DFT results

PBEsol run on LiGeP in No. 160 finished: Voigt–Reuss–Hill shear modulus = 26.47 GPa, VRH Young's modulus = 66.02 GPa, C11 = 125.1 GPa, C12 = 24.36 GPa, C13 = 20.08 GPa
MACE-MPA-0 (machine-learned potential) run on rubidium niobium oxide Rb3NbO4 in No. 44 finished: E_form = -2.19 eV atom⁻¹
DD-r2SCANH run on Fr-Rb-Ag-Bi compound FrRb2Ag3Bi2 in No. 166 finished: theoretical band gap E_g = 1.80 eV
r2SCAN run on ordered In0.75Al0.25P0.75Sb0.25 in No. 160 finished: hole effective mass (harmonic mean over directions) = 0.195 m_0
HSE06 run on strontium copper sulfide Sr2CuS3 in No. 71 finished: lowest zone-center optical phonon frequency (negative if imaginary) = 74.97 1/cm
PBEsol run on barium ruthenium zinc germanide BaRuZnGe2 in No. 119 finished: bulk elastic modulus = 62 GPa
r2SCAN run on pyrite-type GeN2 in Pa-3, +1.5% biaxial strain in the (001) plane finished: lowest zone-center optical phonon frequency (negative if imaginary) = 217.1 1/cm, average electronic part of the relative permittivity = 6.921, mean long-wavelength refractive index = 2.631
r2SCAN run on Ba2SeH2 in P-3m1, at 4 GPa finished: static dielectric constant κ = 9.0
HSE06 run on Al4N3P in No. 215, (001) plane strained biaxially by +2.25% finished: theoretical band gap E_g = 0.48 eV
r2SCAN run on Ge5C3 in I-42m finished: hole effective mass (harmonic mean over directions) = 0.232 m_0
PET-OMAD-S (machine-learned potential) run on thallium sodium rhodium fluoride Tl2NaRhF6 in No. 225 finished: bulk elastic modulus = 47 GPa
r2SCAN run on calcium cadmium oxide Ca3CdO4 in No. 47, (001) plane strained biaxially by -1% finished: longest O–X distance (X = first-shell neighbor) = 2.395 Å, relative change in the (001) interplanar spacing = 0.688 %
PET-OMat-S (machine-learned potential) run on Ta-Cu-Al compound TaCu2Al in No. 123 finished: lowest zone-center optical phonon frequency (negative if imaginary) = 132.1 1/cm
optPBE-vdW run on Re-Sn compound ReSn4 in No. 139 finished: volume = 26.0 Å³ per atom
MS2 run on Al2Ga2N3P in No. 156, under 5 GPa finished: volume = 12.3 Å³ per atom
rev-vdW-DF2 run on Hf-Au-Al compound HfAuAl in No. 187 finished: electronic density of states near the Fermi level (within about 0.2 eV) = 0.496 states/eV per atom, average v_F = 4.982 10⁵ m/s
PBEsol run on Sc4CSe3 in No. 65 (remark: without LO-TO splitting) finished: highest Γ-point phonon frequency = 455 1/cm
HSE06 run on Bi2S3 (bismuth sulfide) in No. 167, uniaxially strained by +1.6% along [0001], zero transverse strain finished: mean distance to the closest neighbouring atom = 2.741 Å, shortest Bi–X distance (X in the first shell) = 2.741 Å, longest Bi–X distance (X = first-shell neighbor) = 2.921 Å
PBEsol run on barium strontium germanide BaSrGe in No. 216 finished: bulk elastic modulus = 25 GPa
r2SCAN run on Nb-Sn-Pb compound Nb10SnPb in No. 12 finished: E_form = -0.05 eV atom⁻¹
PET-MAD-S 1.6 (machine-learned potential) run on Cs2Ca2PAs in P4mm finished: volume = 35.9 Å³ per atom
HSE06 run on copper aluminum germanide Cu6AlGe in No. 187 finished: E_form = -0.10 eV atom⁻¹
r2SCAN+D3(BJ)+SOC run on ThCr2Si2-type Rh2BaAs2 finished: volume = 21.0 Å³ per atom
DSH run on ordered MgSe0.25Te0.75 in No. 160, (0001) plane strained biaxially by -1.6% finished: theoretical band gap E_g = 3.52 eV